DFT (PBEsol) gives an isolated Ni atom on bare Si(100) with tilted surface dimers in p(2×2) order (remark: the same calculation in r2SCAN+rVV10 missed its lab check on barriers; the adatom is metastable, as it's lower once it enters or rearranges the surface; it may sink or react before it hops; it lies within the top layers, so is no ordinary adatom) a hopping diffusion barrier in the easiest direction of 0.720 eV.

r2SCAN+rVV10 predicts that the etch step (*Ge)(*GeH)2Ge• + C2F6(g) → (*Ge)(*GeH)2GeF + CF3(CF2)(g) (the dangling bond taking F from C2F6) on hydrogen-terminated germanium (110) with one Ge-H bond per top-layer atom (cell area 1.36 nm²) (remark: not checked against measurements) has an adsorption energy before reaction (negative if bound) of -0.20 eV, a reaction energy (from the separated reactants to the separated products) of 0.45 eV, a reaction energy (from the separated reactants to the adsorbed products, before desorption) of 0.18 eV and a desorption energy of the gaseous product of 0.27 eV.

DFT (r2SCAN) gives one carbon atom introduced into the amorphous Ta4N structure (in one cell, at the highest saddle of the easiest endless path, with nearby atoms Ta 2.03, Ta 2.04, Ta 2.25, Ta 2.26, Ta 2.28 Å away) (remark: a learned potential made the glass) a Bader charge of C of -1.77 e, a rough partial volume of C of 7.5 Å³ and a largest displacement of a host atom (one of Ta) of 0.34 Å.

PBEsol on HSE06 geometries gives the (H_i–Sc_Hf) defect complex in HZO [Pc, no. 7] (polar orthorhombic phase, Hf and Zr in alternate (001) planes, charge +1, spin 1/2, about C1 symmetry, nucleus: O with 1 Sc at 2.15 Å, 1 Hf at 2.26 Å and 1 Zr at 2.28 Å, with the most spin) an isotropic ¹⁷O hyperfine coupling a of -21.7 MHz, an axial ¹⁷O hyperfine coupling b (A∥ = a + 2b) of -81.5 MHz, a quadrupole coupling eQVzz/h of ¹⁷O of -8.30 MHz and a net spin on the atom (in its Voronoi cell) of 0.552 electrons.